| compound | space group | theory | remark | maximum zone-center phonon frequency (no LO-TO splitting) [cm^-1] |
|---|---|---|---|---|
| Br6Ga2Ra | R3, no. 146 | rVV10 | without LO-TO splitting | 284 |
| Ca2Cu9Sc | C2/m, no. 12 | MACE-MPA-0 (machine-learned potential) | without LO-TO splitting | 245 |
| Ca2Cl2Te | P-3m1, no. 164 | PBEsol | without LO-TO splitting | 225 |
| Ga4HgSb4Te | R3m, no. 160 | SevenNet-l3i5 (machine-learned potential) | without LO-TO splitting | 173 |
| GePdPt | I-4m2, no. 119 | PBEsol | without LO-TO splitting | 231 |
| AgSr2Zn | P4/mmm, no. 123 | PBEsol | without LO-TO splitting | 124 |
| Co8Cu | I4/mmm, no. 139 | PBEsol | without LO-TO splitting | 278 |
| AgCl3Mg | R-3, no. 148 | PBEsol | without LO-TO splitting | 292 |
| In5Ni2Zr | I4/mmm, no. 139 | SevenNet-l3i5 (machine-learned potential) | without LO-TO splitting | 179 |
| La2PtSi2 | C2/m | SevenNet-0 (machine-learned potential) | without LO-TO splitting | 397 |
| AlFe3Si2 | P4/mmm, no. 123 | PBEsol | without LO-TO splitting | 431 |
| Al2Au2Y | I4/mmm, no. 139 | MACE-MPA-0 (machine-learned potential) | without LO-TO splitting | 290 |
| HNSr | Cmcm, no. 63 | SevenNet-0 (machine-learned potential) | without LO-TO splitting | 3108 |
| AlCo3Zr2 | P63/mmc, no. 194 | PET-OMat-S (machine-learned potential) | without LO-TO splitting | 388 |
| Ag2GaPdY4 | R-3m, no. 166 | PBEsol | without LO-TO splitting | 162 |
| S6SnTaTi | Cm, no. 8 | rVV10 | without LO-TO splitting | 353 |
| GaSn2Bi | I-42d | MACE-MPA-0 (machine-learned potential) | without LO-TO splitting | 179 |
| Sc2InAlN4 | P4/mmm | PBEsol | without LO-TO splitting | 740 |
| CGe9 | Cm, no. 8 | PET-OMAD-S (machine-learned potential) | without LO-TO splitting | 600 |
| Al3Hf3Ni2Pd | P-62m, no. 189 | PET-OMat-S (machine-learned potential) | without LO-TO splitting | 336 |
| Mg3PtSi2Y3 | P-62m, no. 189 | PBEsol | without LO-TO splitting | 316 |
| Al2GaP2Sb | I-4m2, no. 119 | PBEsol | without LO-TO splitting | 413 |
| FeIr2Pt | I-4m2, no. 119 | PBEsol | without LO-TO splitting | 212 |
| Ba3Ge4Zn2 | C2/m, no. 12 | PET-OMat-S (machine-learned potential) | without LO-TO splitting | 210 |
| AlNb3Ru4 | P4/mmm, no. 123 | PBEsol | without LO-TO splitting | 358 |
| AgCu2Pd3 | P-3m1, no. 164 | EAM (force field) | without LO-TO splitting | 234 |
| MnPt2Sc | I4/mmm, no. 139 | SevenNet-l3i5 (machine-learned potential) | without LO-TO splitting | 234 |
| Al5Cu | Pmmm, no. 47 | PBEsol | without LO-TO splitting | 329 |
| Mg2Rh3Si | Cmmm, no. 65 | PBEsol | without LO-TO splitting | 378 |
| Ag2BaInSn | Imm2, no. 44 | PBEsol | without LO-TO splitting | 159 |
| InPY2 | R-3m, no. 166 | PBEsol | without LO-TO splitting | 294 |
| La5Cu4Zn | P4/mmm | PET-OMat-S (machine-learned potential) | without LO-TO splitting | 116 |